{"formula": "BaCu6As2", "sg": "P4/mmm", "case": "r2SCAN structure", "xc": "r²SCAN + SOC + Boltzmann transport with a constant mean free path", "remark": "the same calculation in r2SCAN missed its lab check", "ordinary weak-field Hall coefficient at 295 K (negative if electron-like) (field along a) [×10⁻¹⁰ m³/C]": 5.52, "ordinary weak-field Hall coefficient at 295 K (negative if electron-like) (field along c) [×10⁻¹⁰ m³/C]": -2.34, "ordinary weak-field Hall coefficient at 295 K (negative if electron-like) (averaged over directions) [×10⁻¹⁰ m³/C]": 2.90}
{"formula": "CCHCO(a) → CCHC(a) + O(a) on the Ir(211) facet", "xc": "r²SCAN+rVV10//rev-vdW-DF2", "remark": "not checked against measurements", "reaction energy (each species adsorbed separately) [eV]": -0.22}
{"formula": "pristine MgO(100)", "case": "intact adsorbed AlMe2Cl, coverage 0.71 per nm²", "xc": "r²SCAN on r²SCAN+rVV10 geometries", "shift of the vacuum level by the adsorbate (relative to the adsorbate-free surface) [eV]": 0.68}
{"formula": "electron-induced dipolar dissociation of gaseous Zr(SH)4 into Zr(SH)3⁺ and SH⁻", "xc": "B2GP-PLYP-D3(BJ)//ωB97X-D3(BJ)", "remark": "not checked against measurements", "thermochemical threshold energy at 0 K [eV]": 8.65}
{"formula": "CHOH adsorbate on the Al/Sc-terminated Al3Sc(111) facet", "xc": "rev-vdW-DF2", "remark": "this method missed its lab check", "formation energy (against CH4(g), H2O(g) and H2(g)) [eV]": 1.16}
{"formula": "gas-phase ion-pair formation e⁻ + GeCl2(NMe2) → GeCl2⁻ + NMe2⁺ + e⁻", "xc": "r²SCAN-D4//ωB97X-D3(BJ)", "remark": "not checked against measurements; a ground state's spin is unsure; the ion is taken intact, though it has a lower isomer", "thermochemical threshold energy at 0 K [eV]": 8.35}
{"formula": "aluminum at the coincidence interface joining Cu(111) to bcc Ta(110)", "case": "substituting for Cu 3.1 Å from the interface plane, one solute atom per 0.78 nm², matched at 14:10 surface cells, rotated by 10.2°, Ta strained by 3.1% and -2.7%", "xc": "r2SCAN meta-GGA", "remark": "not checked against measurements; an idealized interface, with no sites tried inside the Ta", "segregation energy from a substitutional site in bulk Cu (negative if bound) [eV]": -0.08}
{"formula": "wurtzite AlN co-doped with Mg on 2.08% of cation sites and O on 2.08% of anion sites", "case": "stress-free, one quasi-random Al47MgN47O cell, uniform polarization reversal through the layered hexagonal structure", "xc": "r2SCAN meta-GGA", "remark": "not checked against measurements", "switching barrier [meV per formula unit]": 222.3, "energy of the reversed state relative to the start, with the dopants left in place [meV per formula unit]": 0.0}
{"formula": "the gas-phase protolysis TiF4 + HI → TiF3I + HF", "xc": "CCSD(T)//ωB97X-D3(BJ)", "remark": "the same calculation in ωB97M-V missed its lab check on activation energies; its basis overbinds saddles with such heavy atoms, so the barrier is probably too low", "activation enthalpy at 298 K (from separated reactants, singlet path) [kJ/mol]": 61.9}
{"formula": "reaction Ni(tmeda)(C2H5)Cl* → Ni(tmeda)(C2H4)Cl* + H* on Al/Ni-terminated NiAl(110)", "case": "tmeda: tetramethylethylenediamine", "xc": "harmonic transition-state theory on r²SCAN+rVV10//rev-vdW-DF2", "remark": "the same calculation in rev-vdW-DF2 missed its lab check on barriers; a bond is so stretched that an adsorbate may be little more than its pieces", "log10 of the backward rate constant in s⁻¹ (300 °C, per site at unit coverages)": -2.4}
{"formula": "thermal Ru ALD (precursor: Ru(cymene)(chd), reactant: CH3CH2OH, substrate: Ru(0001))", "case": "doses: 10 Pa for 2 s then 100 Pa for 10 s, with 5 s purges, chd: 1,3-cyclohexadiene, cymene: p-cymene", "xc": "a mean-field microkinetic model on rev-vdW-DF2 (worse than guessing on published processes)", "remark": "this model missed its lab check; the model has no sink for the precursor's carbon, so any that stays limits growth; no growth of Ru, with solid C favoured; that may be false, as this functional puts deposition too far uphill", "net Ru growth per cycle (100 °C) [atoms/nm²]": 0.00, "net Ru growth per cycle (200 °C) [atoms/nm²]": 0.00, "net Ru growth per cycle (300 °C) [atoms/nm²]": 0.00, "net Ru growth per cycle (400 °C) [atoms/nm²]": 0.00}
{"formula": "bare copper(111)", "case": "reaction HfCp(NMe2)3 → Hf(C5H5)(NMe2)2* + NMe2* (HfCp(NMe2)3 = (cyclopentadienyl)tris(dimethylamido)hafnium) at a full inhibitor layer of diethyl sulfide (bound by Et2S → C4H9S* + ½ H2; 2.7 per nm²), less one molecule per cell,, 1.48 nm² cell", "xc": "rev-vdW-DF2//r²SCAN+rVV10", "remark": "not checked against measurements; an unconfirmed saddle; the inhibitors move aside, over an unknown barrier", "transition-state energy (relative to the separated reactants) [eV]": 0.74, "activation barrier (from the adsorbed state) [eV]": 1.54, "shift of the transition-state energy by the inhibitor (inhibited less uninhibited surface, each at its best site) [eV]": 0.94}
{"formula": "H_O in a-InGaO (In:Ga = 1:5)", "xc": "r2SCAN meta-GGA", "remark": "a learned potential made the glass; not checked against measurements", "standard deviation over sites of the lowest single-hop barrier (charge +1, H moves among the metals) [eV]": 0.58, "standard deviation over sites of the lowest single-hop barrier (charge +1, from H on metal to a hydroxyl) [eV]": 0.24}
{"formula": "gas-phase CO⁺ formation via e⁻ + FeCl(CO)4 → FeCl(CO)3 + CO⁺ + 2e⁻", "xc": "B2GP-PLYP-D3(BJ)//ωB97X-D3(BJ)", "remark": "not checked against measurements; a ground state's spin is unsure", "thermochemical threshold energy at 0 K [eV]": 15.28}
{"formula": "SiC", "sg": "P63mc", "case": "decohesion between adjacent (10-11) planes, 4H polytype, cut between atomic planes 0.48 Å apart, with Si outermost on one side and C on the other", "xc": "PBEsol on rescaled r²SCAN geometries", "remark": "not checked against measurements", "peak traction (in rigid separation, estimated at r2SCAN's peak opening) [GPa]": 62.5}
{"formula": "isolated neutral Si–Ni diatomic system", "case": "lowest electronic state found, spin-unrestricted", "xc": "scalar-relativistic r²SCAN", "net number of unpaired spins (1.8 Å apart)": 0.00}
{"formula": "decomposition of adsorbed Al(CH2CHCH2)(C2H5) to adsorbed Al(C2H5) and adsorbed CH2CHCH2 on Al/Rh-terminated RhAl(110)", "xc": "harmonic transition-state theory on RPBE//rev-vdW-DF2", "remark": "a bond is so stretched that an adsorbate may be little more than its pieces", "log10 of the forward rate constant in s⁻¹ (200 °C)": 10.3, "log10 of the forward rate constant in s⁻¹ (300 °C)": 10.7, "log10 of the forward rate constant in s⁻¹ (400 °C)": 11.0}
{"formula": "isolated neutral N–Lu diatomic system", "case": "lowest electronic state found, relative to the separate atoms", "xc": "scalar-relativistic CCSD(T)", "remark": "not checked against measurements; less sure, as one determinant describes the pair poorly", "interaction energy (1 Å apart) [eV]": 40.88, "interaction energy (1.1 Å apart) [eV]": 22.85, "interaction energy (1.2 Å apart) [eV]": 12.33, "interaction energy (1.4 Å apart) [eV]": 1.846}
{"formula": "sinoite (Si2N2O)", "case": "N_O–H_i, charge -1, spin 1/2, about Cs symmetry, nucleus: N with 3 Si at 1.71 to 1.76 Å, 1.76 Å from the atom with the most spin, mean of 2 alike", "xc": "r²SCAN on HSE06 geometries", "remark": "this charge is never the stable one; in a test radical the isotropic part was over 25% off the all-electron value", "isotropic ¹⁴N hyperfine coupling a [MHz]": 32.0, "axial ¹⁴N hyperfine coupling b (A∥ = a + 2b) [MHz]": 0.92}
{"formula": "a-SiO2 (4.1 OH/nm²)", "case": "reaction O-[C5H13O2Si]* + Ru(EtCp)2 → O-Ru(EtCp)* + [C5H13O2Si]EtCp (Ru(EtCp)2 = bis(ethylcyclopentadienyl)ruthenium) at a full inhibitor layer of trimethoxy(propyl)silane (bound by Si(nPr)(OMe)3 + H* → SiC5H13O2* + CH4O; 2.8 per nm²), 1.45 nm² cell", "xc": "ωB97M-V//r²SCAN+rVV10", "remark": "not checked against measurements; from a constrained structure, not a true saddle; one patch of a glass that a learned potential made; the slab has a lower form", "transition-state energy (relative to the separated reactants) [eV]": 4.97, "activation barrier (from the adsorbed state) [eV]": 5.70}
{"formula": "a-In–Ga–Zn–O with cation ratio In:Ga:Zn = 2:1:1", "case": "Zn atom (bonded to 4 O; 3.79 Å from the defect) at an O vacancy (charge 0; the missing O was bonded to 1 Ga and 2 Zn; nearest metals Ga at 1.6 Å, Zn at 1.6 Å, Zn at 2.8 Å, Zn at 3.0 Å and Zn at 3.3 Å)", "xc": "LAK on r²SCAN geometries", "remark": "such values missed their lab check; a learned potential made the glass", "quadrupole coupling C_Q of ⁶⁷Zn [MHz]": 20.8}
{"formula": "amorphous-phase Al3O3N", "case": "reaction Al-O + H2O → Al-OH + H-O of one molecule with one Al-O bond, at one 1.79 Å bond picked as typical, with the attacked Al bonded to 2 O and 2 N, and the leaving O to 3 Al at angles of 89° and 131° to the bond", "xc": "rev-vdW-DF2 on r²SCAN+rVV10 geometries", "remark": "barely checked against measurements; a learned potential made the glass; probably about 0.2 eV too low, to judge by coupled cluster on molecules; the search is unsure in glasses with a metal; the attacked bond doesn't fully break", "transition-state energy (relative to the free gas and the empty glass) [eV]": 1.91}
{"formula": "bare monoclinic ZrO2(-111)", "case": "ordered monolayer of the thiol C2H6S (R-SH → RS* + H*, R = ethyl, H* on a surface anion), 4.51 molecules per nm², 2 per cell", "xc": "r²SCAN+rVV10 on rev-vdW-DF2 geometries", "remark": "not checked against measurements; protons moved, so the layer isn't quite the equation's product", "reaction energy per molecule (from the uncoated surface and the gas, negative if favourable) [eV]": -1.35}
{"formula": "gaseous PtI3⁻", "case": "singlet, anion of: platinum triiodide", "xc": "ωB97X-D3(BJ)", "harmonic wavenumber (mode 1 of 6 in ascending order) [cm-1]": 46, "harmonic wavenumber (mode 2 of 6 in ascending order) [cm-1]": 64, "harmonic wavenumber (mode 3 of 6 in ascending order) [cm-1]": 65, "harmonic wavenumber (mode 4 of 6 in ascending order) [cm-1]": 169, "harmonic wavenumber (mode 5 of 6 in ascending order) [cm-1]": 220, "harmonic wavenumber (mode 6 of 6 in ascending order) [cm-1]": 234}
{"formula": "(110) face of bare molybdenum", "case": "ordered monolayer of the phosphonic acid C18H39O3P (R-PO(OH)2 → RPO3H* + ½ H2, R = octadecyl), 3.58 molecules per nm², 1 per cell", "xc": "optB88-vdW on rev-vdW-DF2 geometries", "remark": "this kind of calculation missed its lab check; such changes were mostly too negative; noisy by about 0.05 eV", "change in work function on coating [eV]": -1.84}
{"formula": "a-InGaZnO4 obtained at a quenching rate of 3 K ps⁻¹", "case": "O atom (bonded to 1 In, 1 Ga and 1 Zn at 1.86 to 2.08 Å), defect-free, quenched sample 3", "xc": "HSE06 on r²SCAN geometries", "remark": "such values missed their lab check; a learned potential made the glass", "quadrupole coupling C_Q of ¹⁷O [MHz]": 4.53}
{"formula": "second transition structure along the aqueous pathway for NH3-facilitated Si–N scission by water in silicon nitride modeled as a Si(NHSiH3)2F-NHSiH3 cluster", "case": "3 further explicit waters, etchant at 1 mol/L, associative path; at this point: H transfer", "xc": "B3LYP-D4/C-PCM", "Si-N distance (bond to the leaving group) [Å]": 1.828, "magnitude of the imaginary frequency [cm-1]": 988}
{"formula": "Nb", "sg": "Im-3m", "case": "⟨100⟩ edge dislocation, Burgers vector ⟨100⟩, line along ⟨011⟩, glide plane (011), dipole array with cores 21 Å apart", "xc": "DFT (PBEsol)", "remark": "not checked against measurements", "core energy (core radius b) [eV/Å]": 0.479, "line energy (core and elastic parts) [eV/Å]": 1.239, "prelogarithmic elastic factor [eV/Å]": 0.253, "excess volume per unit length [Å³/Å]": 2.1}
{"formula": "Cl at the Mo(110)/Si-terminated 3C-SiC(111) coincidence interface", "case": "one solute atom per 0.84 nm², matched at 6:5 surface cells, rotated by 19.5°, SiC strained by 2.3% and 0.2%", "xc": "DFT (PBEsol)", "remark": "the same calculation in r2SCAN missed its lab check; an idealized interface, with no sites tried inside the SiC", "Rice-Wang change in the work of separation per solute atom (negative if embrittling) (solute on the Mo fracture surface) [eV]": -3.79}
{"formula": "gas-phase dissociative ionization e⁻ + C3H8 → iPr⁺ + H + 2 e⁻", "case": "parent molecule: propane", "xc": "ωB97M-V//ωB97X-D3(BJ)", "thermochemical threshold energy at 0 K [eV]": 11.37}
{"formula": "m-HfO2", "case": "Os_Hf, net spin 0 μB at charge -2 and 1 μB at charge -3", "xc": "DD-r²SCAN", "remark": "a lower electronic state was found; one charge is never the lowest (negative U); such values missed their lab check", "vertical photoionization energy (electron release from charge -3) [eV]": 3.40}
{"formula": "aqueous cleavage of the Si-Si bond of SiH2(OH)-SiH2CH3 (a cluster model of carbon-doped silicon) by water", "case": "3 further explicit waters, in pure water, direct path with no adduct", "xc": "ωB97M-V/C-PCM//B3LYP-D4", "remark": "this method missed its lab check", "Gibbs energy of the reactant complex relative to the separated reactants (25 °C) [kJ/mol]": 16.0, "Gibbs energy of the transition state relative to the separated reactants (Si-O forms, Si-Si breaks and 4 H transfers, 25 °C) [kJ/mol]": 137.4, "Gibbs energy of the product complex relative to the separated reactants (25 °C) [kJ/mol]": -89.6}